Simulation summary

| Formula | Space group | System | Theory | Remark | Result |
|---|---|---|---|---|---|
| Cl/Cu(110) at a coverage of 8.4 atoms/nm² | - | recoil ejection of Cl from the surface, Cl sitting 0.41 Å below the top atom, 3-fold coordinated to substrate Cu, kicked straight out along the normal, lateral cell area 0.72 nm², 0 K | PBEsol on r²SCAN geometries | the same calculation in r2SCAN missed its lab check on differences between elements' cohesive energies | neutral Cl removal energy at frozen geometry 3.40 eV |
| pristine Si(001)(2×1) | - | band of the Si-As stretch of AsH2 bonded to Si (mixed with the motion of the slab's own bonds; one mode per cell) at the reacting site after the step AsH3(g) → AsH2* + H* (at the two atoms of one dimer (bare Si and bare Sn)), 2.4 nm² per periodic cell | r²SCAN+rVV10 | the product may have lower forms; less sure, as it couples to atoms that were held | ν̃_harm 399 cm-1; harmonic frequency with H replaced by D 411 cm-1 |
| gaseous SiCl3Br | - | name: bromotrichlorosilane | binary-encounter-Bethe (BEB) theory on G0W0 levels//ωB97X-D3(BJ) | not checked against measurements | total electron ionization cross section at 100 eV 15.6 Å²; total electron ionization cross section at 200 eV 11.9 Å²; total electron ionization cross section at 500 eV 6.74 Å²; total electron ionization cross section at 1000 eV 4.02 Å² |
| a single Pt adatom on bare RuO2(110) | - | unreacted with the surface | RPBE | the same calculation in r2SCAN+rVV10 missed its lab check; the slab's magnetism may be an artefact | adsorption energy relative to the isolated gas-phase atom (positive = exothermic) 2.61 eV |
| a-In-Zn-O (cation ratio In:Zn = 1:5) | - | O atom (bonded to 2 In and 2 Zn; 3.91 Å from the defect) at an O vacancy (charge +2; the missing O was bonded to 4 Zn; nearest metals Zn at 2.0 Å, Zn at 2.1 Å, Zn at 2.3 Å, Zn at 2.5 Å and Zn at 3.3 Å) | LAK on r²SCAN geometries | such values missed their lab check; a learned potential made the glass; includes a lasting rearrangement of the glass | nuclear quadrupole coupling constant C_Q of ¹⁷O 2.47 MHz |
| SiH3CH3 adsorbed on the TiSi2 (131) facet terminated by silicon and titanium (C54 structure, a axis shortest, c axis longest) | - | - | RPBE//rev-vdW-DF2 | the same calculation in rev-vdW-DF2 missed its lab check on binding energies | Gibbs adsorption energy within the harmonic approximation at 200 °C and 10 Pa 0.81 eV; Gibbs adsorption energy within the harmonic approximation at 300 °C and 10 Pa 1.05 eV; Gibbs adsorption energy within the harmonic approximation at 400 °C and 10 Pa 1.29 eV |
| the gas-phase ligand exchange Ga(C2H5)2F + Zn(C2H5)2 → Ga(C2H5)3 + Zn(C2H5)F | - | - | collision-limit rate theory on r²SCAN-D4//ωB97X-D3(BJ) | not checked against measurements; no saddle was found, and the real rate may be far lower | upper bound on log10 k_HPL at 100 °C (k in cm³/molecule/s) -12.3; upper bound on log10 k_HPL at 200 °C (k in cm³/molecule/s) -11.7; upper bound on log10 k_HPL at 300 °C (k in cm³/molecule/s) -11.4; upper bound on log10 k_HPL at 400 °C (k in cm³/molecule/s) -11.2 |
| C outdiffusion at Rh(211) (stepped surface) | - | 1.4 × 10¹⁴ C atoms/cm², migration from the most favorable site 2.15–4.3 Å deep to the most favorable one no deeper than 2.15 Å | BEEF-vdW + harmonic transition-state theory on rescaled rev-vdW-DF2 geometries and vibrations | the same calculation in rev-vdW-DF2 missed its lab check | log₁₀[k(200 °C)/s⁻¹] -2.7; log₁₀[k(300 °C)/s⁻¹] 0.0; log₁₀[k(400 °C)/s⁻¹] 1.9 |
| amorphous phase of In-Ga-Zn-O with 2:3:1 cation stoichiometry | - | O atom (bonded to 2 In and 1 Ga at 1.91 to 2.05 Å), undefected host, quenched structure no. 4 | LAK on r²SCAN geometries | such values missed their lab check; a learned potential made the glass | nuclear quadrupole coupling constant C_Q of ¹⁷O 5.08 MHz |
| gas-phase ligand exchange WH2Cp2 + SiH2I2 → WHCp2I + SiH3I | - | - | r²SCAN-D4//ωB97X-D3(BJ) | not checked against measurements | ΔH_rxn at 298 K -3.9 kJ mol⁻¹ |
| amorphous InGaZnO4 generated with a cooling rate of 3 K/ps | - | O atom (bonded to 1 In, 1 Ga and 1 Zn; 2.12 Å from the defect) at an O vacancy (charge +2; the missing O was bonded to 1 Ga and 2 Zn; nearest metals Zn at 2.1 Å, Ga at 2.1 Å, Zn at 2.9 Å, In at 2.9 Å and Ga at 3.1 Å) | HSE06 on r²SCAN geometries | such values missed their lab check; a learned potential made the glass; includes a lasting rearrangement of the glass | nuclear quadrupole coupling constant C_Q of ¹⁷O 4.44 MHz |
| HCl-induced splitting of ScCl2(H2O)-NHSc(OH)2(H2O) (ScN model cluster) at its Sc–N bond under aqueous conditions | - | 3 additional explicit water molecules, 1 M preassociated etchant, incoming ligand binds to the metal first | ωB97M-V/C-PCM//B3LYP-D4 | this method missed its lab check; includes the metal's uptake of water; the metal may hold too few waters; forms with a further bridge, which can be much lower, were left out | ΔG of the reactant complex vs. separated reactants (25 °C) -153.8 kJ mol⁻¹; Gibbs free energy of the first transition state (Sc-Cl bond formation) relative to the separated reactants at 25 °C -134.0 kJ mol⁻¹; ΔG(INT) relative to isolated reactants (bond unbroken, new metal-bound group other than H₂O, T = 25 °C) -190.5 kJ mol⁻¹; free energy of the second transition state (Sc–N bond breaking and hydrogen transfer) with respect to the isolated reactants at 25 °C -106.8 kJ mol⁻¹; relative Gibbs energy of the post-reaction complex (25 °C, separated reactants as zero) -222.9 kJ mol⁻¹ |
| additional rhodium atom in the amorphous Ta3N5 matrix | - | charge q = +3, E_F − E_VBM = E_g/2, mean of the per-cell minimum-energy sites | DFT-r2SCAN | not checked against measurements; a learned potential made the glass | solution energy relative to bulk Rh -0.41 eV; solution energy (atomic Rh reference) -5.81 eV |
| zero-bias MIM junction of FE Hf0.5Zr0.5O2(001) (Pca2_1) with Pd(110) on both sides | - | d = 8 cation planes, ordered cation sublattice, fcc Pd strained to be commensurate with the film, one domain, abrupt junctions, P referred to cubic fluorite and pointing toward higher plane numbers | r²SCAN+rVV10 | not checked against measurements; an electrode reconstructed | cation–anion polar displacement along the film normal in cation plane 2 0.31 Å; cation–anion polar displacement along the film normal in cation plane 3 0.31 Å; cation–anion polar displacement along the film normal in cation plane 4 0.31 Å; cation–anion polar displacement along the film normal in cation plane 5 0.32 Å; cation–anion polar displacement along the film normal in cation plane 6 0.32 Å; cation–anion polar displacement along the film normal in cation plane 7 0.35 Å |
| Al3Zr | I4/mmm | free-standing 1.15 nm diameter [100] nanowire, D023 structure, 24 atoms per repeat, as Al18Zr6 | RPBE on rescaled r²SCAN geometries | this method missed its lab check on elements' work functions | work function Φ 3.86 eV |
| one adsorbed Re atom on an Al(111) substrate | - | - | transition-state theory on RPBE | the same calculation in r2SCAN+rVV10 missed its lab check on barriers; the adatom is metastable, as it's lower once it enters or rearranges the surface; functionals disagree on its spin; the prefactor is assumed, and may be tenfold off | exchange rate per path with a surface atom at 25 °C 1.9e+11 s⁻¹ |
| a-In-Ga-O (cation ratio In:Ga = 1:1) | - | In atom (bonded to 5 O; 3.96 Å from the defect) at interstitial H (charge -1; as H on metal; nearest metals Ga at 1.7 Å, In at 1.9 Å, Ga at 2.9 Å, Ga at 3.0 Å and In at 3.5 Å) | DFT-r2SCAN | not checked against measurements; a learned potential made the glass; usually not the lowest form at this charge; without the cell's charged background, about 0.2 eV higher per unit of positive charge; with the core hole its sign may differ | In 1s BE shift (initial state only) vs. mean In BE of the defect-free film -0.14 eV; initial-state ΔBE(In 1s) vs. the same atom without the defect -0.01 eV |
| COOH(a) → CO(a) + OH(a), HfN(100), Hf/N termination | - | - | RPBE//rev-vdW-DF2 | - | energy barrier for the surface reaction from the adsorbed initial state 0.53 eV |
| otherwise clean InN(10-10) surface | - | reaction H2(g) + Cl* → H* + HCl(g) (exchange with a surface group; the molecule's H atom bonds to the surface group's Cl atom, and the rest of the molecule stays on the surface) at a surface In atom, H on an adjacent N, 1.61 nm² surface cell | r²SCAN+rVV10 | the saddle may be that of another motion | transition-state Bader charge of the reacting In atom 1.47 e; transition-state Bader charge of the reacting Cl atom -0.40 e |
| AlN (aluminum nitride) | - | complex formed by zinc replacing aluminum and calcium replacing aluminum, charge 0, spin 1, about C1 symmetry, nucleus: Zn with 4 N at 1.98 to 2.04 Å, part of the defect, 3.96 Å from the atom with the most spin | DFT-HSE06 | the isotropic part lacks core polarization | isotropic hyperfine coupling constant of ⁶⁷Zn -14.1 MHz; axial hyperfine parameter b(⁶⁷Zn) (where A∥ = a + 2b) 2.01 MHz |
| TiN (titanium mononitride) | Fm-3m | vacancy-mediated potassium diffusion, Ti-site substitutional–vacancy pair, vacancy also on the Ti site | optB86b-vdW on r²SCAN geometries | the same calculation in r2SCAN missed its lab check | Q at fixed vacancy concentration 3.60 eV |
| O vacancy near the interface of monoclinic-phase HfO2(001) on an amorphous SiO2 layer | - | z = 2.0 Å into amorphous SiO2, with z = 0 at interface 1 | TASK | one site in one model; shallow levels aren't counted; a nearby site is lower; a lower state of another sort isn't counted | lowest-energy charge state with the Fermi level at the valence-band maximum of monoclinic HfO2 2 e; equilibrium charge state q for E_F at the monoclinic HfO2 CBM 0.00 e |
| interstitial O near the interface of Al2O3 on GaN(0001) | - | 5.9 Å into the GaN from interface 1, the Ga face, (0001), of GaN against Al2O3, bonded to 4 Ga at charge +2, bonded to 3 Ga + 1 N at charge 0 | DFT-HSE06 | one site in one model; includes a wider rearrangement of the stack; the defect moves or rebonds away from this site; this method missed its lab check | vertical trap level above E_V of GaN, charge state +2 → +1 2.38 eV; E_rel (q: +2 → +1, after the vertical transition) 0.87 eV; vertical trap level above E_V of GaN, charge state +1 → +2 0.68 eV; E_rel (q: +1 → +2, after the vertical transition) 0.83 eV; 1D configuration coordinate offset ΔQ, charge states +2/+1 2.4 amu^½ Å |
| 4H-SiC | P63mc | Cl on C's site next to Ti on Si's site, 4H polytype, charge 0, spin 1/2, on the quasi-cubic site of C and the quasi-cubic site of Si, about Cs symmetry, nucleus: Ti with 4 C at 1.96 to 2.39 Å, 1 Cl at 2.41 Å and 1 Si at 2.64 Å, part of the defect and with the most spin | DFT-HSE06 | not checked against measurements; the ground state is unsure | ⁴⁷Ti quadrupolar coupling constant 51.3 MHz; η_Q 0.56 |